{"formula": "SrSe3", "sg": "P-421m", "case": "constrained to the SrS3 lattice", "xc": "HSE06", "calculated smallest direct gap [eV]": 2.063}
{"formula": "Sc3InAlN5", "sg": "Imm2", "xc": "PBE0", "calculated smallest direct gap [eV]": 3.005}
{"formula": "Mg2PbO4", "sg": "Fd-3m", "xc": "PBEsol+SOC", "calculated smallest direct gap [eV]": 0.648}
{"formula": "Bi2TiO5", "sg": "Cmc21", "xc": "HSE06", "calculated smallest direct gap [eV]": 3.894}
{"formula": "InAlSTe", "sg": "Pm", "case": "ε_biax = -1% in the (001) plane", "xc": "LDA", "calculated smallest direct gap [eV]": 1.309}
{"formula": "InGaS2Se", "sg": "Cmc21", "case": "-1.5% strain applied along the [010] axis", "xc": "HSE06+D3(BJ)", "calculated smallest direct gap [eV]": 2.539, "energy relative to the unstrained cell [meV/atom]": 0.726, "uniaxial stress, positive in tension [GPa]": -0.732}
{"formula": "TeSe2", "sg": "R-3m", "case": "+1% biaxial strain in the (0001) plane", "xc": "TM", "remark": "doubtful: the gap is so narrow that the bands may be crossed or inverted", "calculated smallest direct gap [eV]": 0.114}
{"formula": "LaLuNb2O8", "sg": "Cm", "xc": "mBEEF", "calculated smallest direct gap [eV]": 3.497}
{"formula": "Rb2NaAuO", "sg": "P4/mmm", "case": "constrained to the K2NaAuO lattice", "xc": "vdW-DF3-opt2", "calculated smallest direct gap [eV]": 0.355}
{"formula": "Hf2SnSSe5", "sg": "P3m1", "case": "+1.6% strain applied along the [11-20] axis", "xc": "RS-DDH", "calculated smallest direct gap [eV]": 1.748}
{"formula": "Ga4P2BiSb", "sg": "P-4m2", "xc": "HSE06", "calculated smallest direct gap [eV]": 0.340, "hole mass (harmonic mean over directions) [m_e]": 0.075}
{"formula": "Mg2SeTe", "sg": "I-42d", "case": "at a pressure of 3 GPa", "xc": "HSE06", "calculated smallest direct gap [eV]": 3.507}
{"formula": "Tl2CdPbBr6", "sg": "R3", "case": "constrained to the Tl2SrPbBr6 lattice", "xc": "GLLB-SC", "calculated smallest direct gap [eV]": 4.036}
{"formula": "Zn3Sn2SiP6", "sg": "C2", "xc": "HSE06", "calculated smallest direct gap [eV]": 1.549, "hole mass (harmonic mean over directions) [m_e]": 0.255}
{"formula": "Hf3TiO8", "sg": "C2/m", "case": "constrained to the Hf3ZrO8 lattice", "xc": "HSE06", "calculated smallest direct gap [eV]": 4.023}
{"formula": "Li2BaHfO4", "sg": "I-42m", "case": "on the lattice of Li2BaTiO4", "xc": "PBEsol", "calculated smallest direct gap [eV]": 4.165}